Calculated properties

AuAlS2 [P42/m] by r2SCAN meta-GGA => energy of formation -0.80 eV per atom
tetragonal AgCuHgSiSe4 [I-4, tetragonal] by LC-ωPBE => calculated widest gap near the Fermi level 5.324 eV, calculated gap between filled and empty levels 5.324 eV